Simulation summary

compound	space group	theory	magnetic moment [μB per atom]
AlMo2N5	P2/c	r²SCAN	0.00
Hf2GeN4	Pnma	r²SCAN	0.00
Pd2In	Pnma	r2SCAN+rVV10	0.00
Cu9Mg8Fe3Sb4O27	P1	r2SCAN+U	0.10